Within r2SCAN, CdPdTi [P4/nmm] is found to have an electric field gradient V_zz at Ti of 2.71 ×10²¹ V/m², an asymmetry parameter η of the Ti EFG tensor of 0.00, a magnitude of e²qQ/h at the Ti site of 16.2 MHz, a frequency of the uppermost Ti NQR line of 3.47 MHz, an electric field gradient V_zz at Pd of -6.26 ×10²¹ V/m² and an asymmetry parameter η of the Pd EFG tensor of 0.00.
AcNaO2 [I41/amd] was studied in r2SCAN, where its electric field gradient V_zz at Na equals 1.96 ×10²¹ V/m², its asymmetry parameter η of the Na EFG tensor equals 0.00, its magnitude of e²qQ/h at the Na site equals 4.94 MHz, its frequency of the uppermost Na NQR line equals 2.47 MHz, its electric field gradient V_zz at Ac equals 3.58 ×10²¹ V/m² and its asymmetry parameter η of the Ac EFG tensor equals 0.00.
Sn3In2Mg [Cmmm] was studied in r2SCAN, where its electric field gradient V_zz at Mg equals 0.47 ×10²¹ V/m², its asymmetry parameter η of the Mg EFG tensor equals 0.94, its magnitude of e²qQ/h at the Mg site equals 2.25 MHz, its frequency of the uppermost Mg NQR line equals 0.599 MHz, its electric field gradient V_zz at In equals 9.00 ×10²¹ V/m² and its asymmetry parameter η of the In EFG tensor equals 0.25.
CdCsBr3 [P63/mmc] was studied in r²SCAN+rVV10, where its electric field gradient V_zz at Br equals -14.4 ×10²¹ V/m², its asymmetry parameter η of the Br EFG tensor equals 0.37, its magnitude of e²qQ/h at the Br site equals 107 MHz and its frequency of the uppermost Br NQR line equals 54.9 MHz.
Sn2In12Mg5 [C2/m] was studied in r2SCAN, where its electric field gradient V_zz at Sn equals 3.21 ×10²¹ V/m² and its asymmetry parameter η of the Sn EFG tensor equals 0.18.
Within r²SCAN+U, Li2MnSiO4 [Pmn21] is found to have an electric field gradient V_zz at Li of -0.032 ×10²¹ V/m², an asymmetry parameter η of the Li EFG tensor of 0.50, a magnitude of e²qQ/h at the Li site of 0.031 MHz, a frequency of the uppermost Li NQR line of 0.016 MHz, an electric field gradient V_zz at Mn of -3.42 ×10²¹ V/m² and an asymmetry parameter η of the Mn EFG tensor of 0.51.
Within r2SCAN, Zn3Cu2Ni2 [Cmmm] is found to have an electric field gradient V_zz at Ni of 3.59 ×10²¹ V/m², an asymmetry parameter η of the Ni EFG tensor of 0.06, a magnitude of e²qQ/h at the Ni site of 14.1 MHz, a frequency of the uppermost Ni NQR line of 7.03 MHz, an electric field gradient V_zz at Cu of -1.99 ×10²¹ V/m² and an asymmetry parameter η of the Cu EFG tensor of 0.01.
LaCuSnSe3 [P21/m] was studied in r²SCAN+rVV10, where its electric field gradient V_zz at La equals -4.01 ×10²¹ V/m², its asymmetry parameter η of the La EFG tensor equals 0.77, its magnitude of e²qQ/h at the La site equals 20.0 MHz, its frequency of the uppermost La NQR line equals 4.01 MHz, its electric field gradient V_zz at Cu equals 1.88 ×10²¹ V/m² and its asymmetry parameter η of the Cu EFG tensor equals 0.57.